crystal & case & method & remark & result \\
\hline
a regular Si-O bond near the interface of amorphous La2O3 on amorphous SiO2 & 2.7 Å into the amorphous SiO2 from interface 1, total charge 0, reaction: Si-O + NH3 → Si-NH2 + H-O & RPBE & one path at one site in one model; not checked against measurements & energy of the initial state relative to the neutral site alone and NH3 in the gas 0.13 eV; energy of the transition state relative to the neutral site alone and NH3 in the gas 2.73 eV; energy of the final state relative to the neutral site alone and NH3 in the gas -0.06 eV \\
a regular Ga-O bond near the interface of amorphous SiO2 on β-Ga2O3(-201) & 0.0 Å into the β-Ga2O3 from interface 1, total charge 0, reaction: Ga-O + NH3 → Ga-NH2 + H-O & RPBE & one path at one site in one model; not checked against measurements & energy of the initial state relative to the neutral site alone and NH3 in the gas 1.57 eV; energy of the transition state relative to the neutral site alone and NH3 in the gas 2.24 eV; energy of the final state relative to the neutral site alone and NH3 in the gas 1.59 eV \\
an O vacancy near the interface of SiO2 on Si0.5Ge0.5(001) strained to Si & 0.9 Å into the Si0.5Ge0.5 from interface 1, total charge 0, reaction: among the atoms of Si-Si + NH3, a step that breaks N-H and forms Si-H & HISS & one path at one site in one model; not checked against measurements & energy of the initial state relative to the neutral site alone and NH3 in the gas -0.17 eV; energy of the final state relative to the neutral site alone and NH3 in the gas -0.76 eV \\
normal Si–N bond close to the interface of nitrided SiO$_{2}$ on Si(001) & 1.5 Å into the amorphous SiO2 from interface 1, total charge 0, reaction: Si-N + NH3 → Si-NH2 + H-N & r²SCAN & one path at one site in one model; the bonds that change differ from those named; not checked against measurements & energy of the initial state relative to the neutral site alone and NH3 in the gas 1.40 eV; energy of the transition state relative to the neutral site alone and NH3 in the gas 2.13 eV; energy of the final state relative to the neutral site alone and NH3 in the gas 1.88 eV \\
regular Ge-Ge bond site in the near-interface region of Ge(001) with a nitrided GeO$_{2}$ dielectric & 1.1 Å into the Ge from interface 2, total charge 0, reaction: among the atoms of Ge-Ge + NH3, a step that breaks Ge-N, Ge-Ge and N-H and forms Ge-H, Ge-H, Ge-O and Ge-N & r²SCAN & one path at one site in one model; an end point may not be fully relaxed; the path dips below its start; not checked against measurements & energy of the initial state relative to the neutral site alone and NH3 in the gas 0.52 eV \\